{"formula": "CaAgAu2Al2", "sg": "#164", "xc": "r²SCAN", "real part ε1 of the complex permittivity for 633 nm light": -5.7, "optical dielectric constant (imaginary part, 633 nm)": 14}
{"formula": "ScZr2Sb", "sg": "#63", "xc": "r²SCAN", "real part ε1 of the complex permittivity for 633 nm light": 2.0, "optical dielectric constant (imaginary part, 633 nm)": 15}